Simulation summary

W9C4 (space group R32); r2SCAN meta-GGA; density 17.06 g/cm³; energy above competing phases 119 meV/atom; cohesive energy 7.85 eV/atom; states at Fermi level 0.39 per eV per atom